Compound & Case & Theory & Remark & Result \\
\hline
amorphous InGaZnO$_4$ quenched at 270 K/ps & In atom (bonded to 5 O; 3.66 Å from the defect) at an O vacancy (charge 0; the missing O was bonded to 3 In and 1 Ga; nearest metals In at 1.5 Å, In at 2.1 Å, In at 2.4 Å, Ga at 2.8 Å and In at 3.7 Å) & r2SCAN & such values missed their lab check, which had only other elements; a learned potential made the glass & quadrupole coupling C_Q of ¹¹⁵In 176 MHz; field-gradient asymmetry η 0.53 \\
elemental silicon (Si) & substitutional B impurity neighboring a substitutional Se impurity (B$_{\mathrm{Si}}$–Se$_{\mathrm{Si}}$), charge +1, atom: Si with 3 Si at 2.35 to 2.36 Å and 1 Se at 2.50 Å, 2.5 Å from the defect & HSE06 ΔSCF on r2SCAN geometries & such values missed their lab check; one k-point can split like atoms by about 0.3 eV; the frozen core may make Si's shifts 10 to 20% too large & core-level Si 2p binding-energy shift (relative to the perfect crystal) 1.23 eV \\
gaseous Ru(NH2)2 & name: diamidoruthenium & ωB97X-D3(BJ) & a ground state's spin is unsure & Ru-N distance (center to ligand) 1.876 Å; N-Ru-N angle 130 degrees \\
amorphous SiO2 with 4.1 OH per nm² & reaction [C4H12NSi]* + Ru(acac)2(CO)2 → [C4H12NSi]Ru(acac)2(CO)* + CO (Ru(acac)2(CO)2 = bis(acetylacetonato)dicarbonylruthenium) at a full inhibitor layer of bis(dimethylamino)dimethylsilane (bound by SiMe2(NMe2)2 + H* → SiC4H12N* + C2H7N; 2.1 per nm²), 1.45 nm² cell, gas at 10 Pa & transition-state theory on ωB97M-V//r2SCAN+rVV10 & not checked against measurements; one patch of a glass that a learned potential made; the slab has a lower form; with estimated vibrations & Arrhenius activation energy of the reaction from the adsorbed state (250 °C) 1.81 eV; log10 of the rate constant of the reaction from the adsorbed state in s⁻¹ (250 °C) -6.4; log10 of the reverse rate constant in s⁻¹ (250 °C) 0.1; log10 of the reaction probability per collision (250 °C) -17.8 \\
Lu,Nb-codoped polar orthorhombic ZrO$_2$ (Pca2₁) with 3.12% Lu and 3.12% Nb on the cation sites & stress-free, one quasi-random Zr30LuNbO64 cell & PBEsol & - & mean static permittivity (at fixed strain) 26.7; static permittivity along the long axis a (at fixed strain) 23.0; static permittivity along b (at fixed strain) 29.3; static permittivity along the polar axis c (at fixed strain) 27.8 \\
CH$_3$NC(CH$_3$)NC* + O* -> CH$_2$NC(CH$_3$)NC* + OH* on Ru (10$\bar{1}$5) & - & harmonic transition-state theory on optB88-vdW//rev-vdW-DF2 & the same calculation in rev-vdW-DF2 missed its lab check on barriers & log10 of the forward rate constant in s⁻¹ (200 °C, per site at unit coverages) -2.4; log10 of the forward rate constant in s⁻¹ (300 °C, per site at unit coverages) 0.2; log10 of the forward rate constant in s⁻¹ (400 °C, per site at unit coverages) 2.1; log10 of the backward rate constant in s⁻¹ (300 °C, per site at unit coverages) 0.4 \\
gas-phase ion-pair formation e⁻ + CrCp2 → CrCp⁺ + Cp⁻ + e⁻ & - & PBE0-D3(BJ)//ωB97X-D3(BJ) & not checked against measurements & thermochemical threshold energy at 0 K 8.23 eV \\
Ir(CH$_2$CHCHCH$_2$) on Ir(111) & - & rev-vdW-DF2 & - & shortest bond from adsorbate Ir to surface Ir 2.55 Å; longest Ir-C bond length within the adsorbate 2.19 Å; C-C bond length within the adsorbate 1.43 Å \\
an O vacancy near the interface of amorphous Al2O3 on amorphous InGa3Zn2O8 & 4.2 Å into the amorphous Al2O3 from interface 1, at a site bonded to 4 Al & r2SCAN & one site in one model; shallow levels aren't counted; a lower structure may be missing & stable charge across the gap of amorphous InGa3Zn2O8 2 e \\
substitutional Sb on the Ga site in freestanding GaTe monolayer & - & dielectric-dependent range-separated hybrid r2SCAN & such values missed their lab check & transition level above valence band (+1/0) 0.92 eV; transition level below conduction band (+1/0) 1.92 eV; transition level relative to the vacuum level (+1/0) -5.17 eV; transition level above valence band (0/-1) 2.29 eV; transition level below conduction band (0/-1) 0.54 eV; transition level relative to the vacuum level (0/-1) -3.80 eV \\
regular network Zn-O bond near the interface of a-In$_3$GaZn$_2$O$_8$ with an a-HfO$_2$ overlayer & 0.9 Å into the amorphous HfO2 from interface 1, total charge 0, reaction: Zn-O + H2 → Zn-H + H-O & HSE06 & one path at one site in one model; the bonds that change differ from those named; not checked against measurements & forward barrier 1.08 eV; reverse barrier 1.00 eV; reaction energy (final less initial state) 0.08 eV \\
non-crystalline In–Ga–Zn oxide with [In]:[Ga]:[Zn] = 1:3:6 & O atom (bonded to 1 In and 2 Ga; 3.48 Å from the defect) at an O vacancy (charge 0; the missing O was bonded to 2 In, 1 Ga and 1 Zn; nearest metals Zn at 1.8 Å, In at 1.8 Å, Ga at 2.3 Å, In at 2.6 Å and Zn at 3.3 Å) & LAK on r2SCAN geometries & such values missed their lab check; a learned potential made the glass; it may ionize in a larger cell & quadrupole coupling C_Q of ¹⁷O 4.05 MHz \\